Calculated properties

Task: estimate the r2SCAN+rVV10 result for La2O2Br (space group I4/mmm, No. 139).
Answer: relative mass increase Δm/m0 for the first Al uptake step 1.7 %

Q: What does r2SCAN give for Ta2SiC (space group P6_3/mmc, No. 194)?
A: The relative mass increase Δm/m0 for the first Al uptake step is 3.4 %.

Q: What does r2SCAN give for ZrSi3 (space group Cmcm, No. 63)?
A: The relative mass increase Δm/m0 for the first Al uptake step is 46.1 %.